Compound & Space group & Case & Functional & Remark & Isotropic ¹⁷⁷Hf hyperfine coupling a [MHz] & Axial ¹⁷⁷Hf hyperfine coupling b (A∥ = a + 2b) [MHz] \\
\hline
monoclinic HfO$_2$ & - & Sc–Si complex ($\mathrm{Sc_{Hf}}$–$\mathrm{Si_{Hf}}$), charge 0, spin 1/2, about C1 symmetry, nucleus: Hf with 7 O at 2.03 to 2.25 Å, 2.21 Å from the atom with the most spin & PBEsol on HSE06 geometries & a lower, rearranged state exists; the isotropic part lacks core polarization & -15.9 & -0.51 \\
HfZrO4 & Pc & F on O's site next to Sc on Hf's site, polar orthorhombic phase, Hf and Zr in alternate (001) planes, charge -1, spin 1/2, on the O site with 2 Hf and 1 Zr at a mean 2.11 Å, about C1 symmetry, nucleus: Hf with 7 O at 2.06 to 2.32 Å, 3.26 Å from the atom with the most spin & r2SCAN on HSE06 geometries & hardly checked against measurements for such a metal; the isotropic part lacks core polarization & -15.8 & 1.89 \\
HfSiO4 & I41/amd & Ti on Hf's site, charge -2, spin 1, about Cs symmetry, nucleus: Hf with 8 O at 2.06 to 2.36 Å, 3.51 Å from the atom with the most spin & HSE06 & hardly checked against measurements for such a metal; the isotropic part lacks core polarization & 4.75 & -0.12 \\